We ran r2SCAN+rVV10 on the reaction P-O + CH3OH → P-OCH3 + H-O of one molecule with one P-O bond in P-doped silica glass (PSG, atomic P/Si = 1/8, Si32P4O74 supercell) (at one 1.58 Å bond picked as typical, with the attacked P bonded to 4 O, and the leaving O to 2 P at an angle of 132° to the bond, in the product) (remark: the glass is a bond-switching model) and found that its q_Bader(attacked P) is 3.79 e, its partial charge (Bader) on the leaving O is -1.47 e, its Bader charge of the oxygen from the molecule is -1.36 e and its atoms-in-molecules (AIM) net charge of the transferred hydrogen is 0.70 e.

When the reaction P-O + HCl → P-Cl + H-O of one molecule with one P-O bond in Si28B6P4O75 glass (a borophosphosilicate with Si, B and P in the atomic proportions 14:3:2) (at one 1.56 Å bond picked as typical, with the attacked P bonded to 4 O, and the leaving O to 1 P and 1 Si at an angle of 147° to the bond, at the transition state) is calculated with r2SCAN+rVV10 (remark: the glass is a bond-switching model), the q_Bader(attacked P) is 3.42 e, the partial charge (Bader) on the leaving O is -1.45 e, the Bader charge of the chlorine from the molecule is -0.56 e and the atoms-in-molecules (AIM) net charge of the transferred hydrogen is 0.65 e.